DFT results

monoclinic HfO2 (P21/c), S on O's site next to interstitial Cu, charge +2, spin 1/2, on the O site with 3 Hf at a mean 2.08 Å, about C1 symmetry, nucleus: Cu with 3 O at 1.91 to 1.95 Å, 1 S at 2.25 Å and 2 Hf at 2.60 to 2.61 Å, part of the defect and with the most spin / HSE06 / N↑ − N↓ in the atom's Voronoi cell 0.565 electrons / s contribution to the site's PAW-sphere spin magnetisation -0.002 electrons / p contribution to the site's PAW-sphere spin magnetisation -0.007 electrons / d-orbital spin population in the atom's PAW sphere 0.592 electrons
3C-SiC, C–Al complex (CSi–AlSi), 3C polytype, charge 0, spin 1/2, about Cs symmetry, nucleus: Si with 4 C at 1.88 to 1.93 Å, 3.31 Å from the atom with the most spin, mean of 2 alike / PBEsol on HSE06 geometries / N↑ − N↓ in the atom's Voronoi cell 0.000 electrons